Zr3TiS8 in R-3m (at 1 GPa) was studied in HSE06+D3, where its change in volume equals -3.859 %. Within DFT-PBEsol, BAl2P2As in P3m1 is found to have an energy of formation of -0.3 eV per atom. Within DFT-r2SCAN, trigonal Cd6S4SeTe in No. 156 is found to have a volume of 28 Å³ per atom. tetragonal Ag4Si3 in No. 107 (using the Ag4Al3 cell parameters) was studied in DFT-r2SCAN, where its mean distance to the nearest neighbour equals 2.793 Å and its mean distance from the Si site to its 12 nearest neighbours equals 2.821 Å. Cs2MnBr4 in I4/mmm was studied in DFT-HSE06 (remark: not the ground state), where its theoretical band gap equals 3.7 eV. Within DFT-PBEsol, orthorhombic AgCa4N2Sn in No. 38 (-1.2% [001] uniaxial strain) is found to have a volume of 21 Å³ per atom. rhombohedral C12H12CrO6 in No. 146 (pressure: 1.5 GPa) was studied in PET-OMAD-S+D3(BJ) (machine-learned potential) (remark: without LO-TO splitting), where its top optical phonon equals 3118 cm⁻¹. trigonal B5InP3Sb3 in No. 156 was studied in r2SCAN-L, where its energy of formation equals 0.1 eV per atom. hexagonal NbRh6V in No. 187 was studied in DFT-PBEsol, where its density equals 11.50 g/cm³, its mean distance to the nearest neighbour equals 2.666 Å, its lattice constant a equals 5.415 Å, its lattice constant c equals 4.329 Å and its mean distance from the Rh site to its 12 nearest neighbours equals 2.688 Å. trigonal cobalt antimonate (CoSb2O6) in No. 162 was studied in PET-OMat-S (machine-learned potential), where its bulk modulus equals 120 GPa. Within DFT-PBEsol, monoclinic CdHgMg2SeTe3 in No. 6 is found to have a hole mass (harmonic mean over directions) of 0.301 m_e. tetragonal AgInSnTe4 in No. 82 was studied in DFT-HSE06, where its volume equals 35 Å³ per atom. Within DFT (LDA), Cd2SeTe in P3m1 (remark: doubtful: the gap is so narrow that the bands may be crossed or inverted) is found to have a theoretical band gap of 0.1 eV. tetragonal PdSb3Ta2 in No. 115 was studied in DFT-PBEsol, where its lowest optical phonon at the zone centre (negative if imaginary) equals 76.29 cm⁻¹. Within HSE06+D3, O1-nickel dioxide (-1.6% [1-100] uniaxial strain) is found to have a lattice constant a of 2.731 Å, a density of 5.009 g/cm³, a mean distance to the nearest neighbour of 1.836 Å, a shortest distance from Ni to its first shell of neighbours of 1.836 Å, a longest distance from Ni to its first shell of neighbours of 1.845 Å and a mean transverse strain of 0.503 %. tetragonal CdPd2Pt in No. 123 was studied in DFT-r2SCAN, where its bulk modulus equals 171 GPa. Nb2MoRu in P4/mmm was studied in MACE-MPA-0 (machine-learned potential), where its elastic constant C44 equals 70.17 GPa, its Poisson's ratio (Hill average) equals 0.337, its longitudinal speed of sound in a polycrystal equals 6.288 km/s, its transverse speed of sound in a polycrystal equals 3.120 km/s and its elastic Debye temperature equals 409.6 K. Within DFT-PBEsol, hexagonal InIr2Y in No. 194 (+3% [1-100] uniaxial strain) (remark: doubtful: the average over energy may be far from the value at the Fermi level itself, and can even change the other way) is found to have a density of states within about 0.2 eV of the Fermi level of 1.159 states/eV per atom. Within vdW-DF-cx, rhombohedral C5Hf2Nb2W in No. 160 (+1.6% (0001) biaxial strain) is found to have a density of states within about 0.2 eV of the Fermi level of 0.277 states/eV per atom. monoclinic ordered ZrSe1.5Te0.5 in No. 12 (+1% [010] uniaxial strain) was studied in rev-vdW-DF2, where its density of states within about 0.4 eV of the Fermi level equals 0.225 states/eV per atom, its energy relative to the unstrained cell equals 0.527 meV/atom and its uniaxial stress, positive in tension equals 0.757 GPa. Within DFT-PBEsol, HfGaIr2 in Fm-3m (on the lattice of HfMnIr2) is found to have a density of states within about 0.2 eV of the Fermi level of 1.019 states/eV per atom, a mean Fermi velocity of 2.629 10⁵ m/s, an elastic constant C11 of 79.12 GPa, an elastic constant C12 of 317.2 GPa and an elastic constant C44 of 74.10 GPa. Within SevenNet-0+D3(BJ) (machine-learned potential), tetragonal BrCN in No. 107 is found to have an elastic constant C11 of 3.00 GPa, an elastic constant C12 of 6.09 GPa, an elastic constant C13 of -2.61 GPa, an elastic constant C33 of 100.2 GPa and an elastic constant C44 of -2.07 GPa. orthorhombic As2NiPdY2 in No. 26 (+1.6% [010] uniaxial strain) was studied in TASK, where its density of states within about 0.4 eV of the Fermi level equals 0.280 states/eV per atom. tetragonal HfMo8 in No. 139 was studied in PET-OMat-S (machine-learned potential) (remark: without LO-TO splitting), where its top optical phonon equals 266 cm⁻¹.